First-principles data

Formula	Space group	System	Method	Remark	Magnetic moment per atom [μB/atom]
Na2OsCl6	R-3	-1% biaxial strain in the (0001) plane	PBEsol+SOC	-	0.16
VCu3	Pm-3m	constrained to the VIr3 lattice	WC	-	0.77
Mn2Fe4PtNi5	Pmm2	-	DFT (r2SCAN)	doubtful: it relaxed to a cell whose proportions differ from the given one's by over 8%	1.97
K2H4CoS2O10	P-1	-	N12	-	0.16